compound; symmetry; system; theory; result
WGaSi; No. 57; -; DFT (r2SCAN); ΔHf -0.1 eV atom⁻¹
Fe₅Ni₅Si₆; No. 38; -; DFT-PBEsol; bulk modulus 202 GPa
Ti₄Mn₂AlC₅; No. 194; j: 0.55, double counting: fixed, bands: r2scan, kelvin: 600; r2SCAN+DMFT at 600 K with J = 0.55 eV and a fixed double counting; DMFT magnetic-ion character of the band-edge states (lesser of the two edge values, 0 if there is no gap or a broad band defines it) 0.00 %
Pt2MnAl; I4/mmm; -; DFT (r2SCAN); volume per atom 15 A^3/atom
technetium trioxide (TcO₃); No. 221; -; hybrid DFT (HSE06); calculated band gap 0.0 eV
CrSeI; No. 109; -; r2SCAN+rVV10; bulk modulus 38 GPa
ThFeC; No. 131; -; DFT-PBEsol; ΔHf -0.2 eV atom⁻¹
V₄CP₂; No. 189; -; DFT (r2SCAN); net magnetization 0.0 μ_B/atom